Simulation summary

rev-vdW-DF2 run on 3-atom Ni cluster on β-Si3N4(10-10) with 4.5 NH2 and 4.5 NH per nm², lowest total energy among the structures sampled, no cluster-surface reaction (remark: the same calculation in r2SCAN+rVV10 missed its lab check; may include a change of the surface itself; an atom lies within the surface; rests on an intact structure that is metastable against reacting with the surface) finished: energy to remove one atom from the cluster as an isolated adatom = 1.67 eV
HSE06 run on zinc-blende SiGe (F-43m), interstitial Zn, an ordered alloy, charge +1, spin 1/2, about Td symmetry, nucleus: Si with 4 Ge at 2.40 Å, 9.91 Å from the atom with the most spin, mean of 12 alike (remark: the isotropic part lacks core polarization) finished: isotropic hyperfine interaction with the ²⁹Si nucleus = -3.37 MHz, axial component b of the ²⁹Si hyperfine tensor (A∥ = a + 2b) = -0.38 MHz
r²SCAN run on Nb solute at the (21-31) twin boundary in hexagonal close-packed Ru, Ru substitutional site, 0.2 Å off the boundary plane, 1 solute/0.93 nm² (remark: this method missed its lab check) finished: segregation energy ΔE_seg from a bulk Ru substitutional site (negative if bound) = -0.52 eV
r2SCAN on r2SCAN+rVV10 geometries run on amorphous As2Se3 network, reaction As-Se + HCl → As-Cl + H-Se of one molecule with one As-Se bond, at one 2.4 Å bond picked as typical, with the attacked As bonded to 3 Se, and the leaving Se to 1 Se and 1 As at an angle of 97° to the bond (remark: barely checked against measurements; a learned potential made the glass; other bonds change too; probably about 0.2 eV too low, to judge by coupled cluster on molecules; the highest of 2 saddles) finished: E_a (from the molecule's lowest state next to the bond) = 1.32 eV